Calculated properties

Calculations on atomic H on acac-precovered Ru(0001) (2.5 acac/nm²) (1.59 nm² cell, acac: acetylacetonate) with optB88-vdW//rev-vdW-DF2 (remark: the same calculation in rev-vdW-DF2 missed its lab check on clean surfaces; the clean surface's cell may differ in width) yield a coverage-induced change in adsorption energy from the clean surface (positive if weaker) of -0.03 eV. With RPBE-D3//r2SCAN+rVV10, we obtain for Si$_{2}$H$_{6}$ adsorbate on a bare m-HfO$_{2}$(-111) slab (coverage 0.76 per nm², reacted: split into SiH3 (on O) and SiH3 (on Hf), 1 Si-Si bond opened) (remark: not checked against measurements; other products may be lower) an E$_{ads}$ for reactive adsorption from the gas phase (negative if exothermic) of -0.93 eV.